r2SCAN with semicore states gives a Zn atom (bonded to 4 O at 1.91 to 2.07 Å) in amorphous In-Ga-Zn-O (In:Ga:Zn = 3:1:1) (defect-free quenched configuration #8) (remark: such values missed their lab check; a learned potential made the glass) a quadrupole coupling C_Q of ⁶⁷Zn of -24.1 MHz.